Within r2SCAN meta-GGA, La3CuO6 (P2/m, #10) is found to have a strongest IR peak position of 284 cm-1, an intensity of the strongest IR band of 1389 km/mol, a sum of IR intensities of 7868 km/mol and a highest polar longitudinal optical phonon frequency of 635 cm-1.

Within r2SCAN+rVV10, Tl2Sn2S3 (C2/c, #15) is found to have a F_vib including zero-point energy at 50 K of 21 meV per atom, a F_vib including zero-point energy at 100 K of 12 meV per atom, a F_vib including zero-point energy at 200 K of -18 meV per atom, a F_vib including zero-point energy at 298 K of -60 meV per atom, a F_vib including zero-point energy at 600 K of -232 meV per atom and a F_vib including zero-point energy at 1000 K of -520 meV per atom.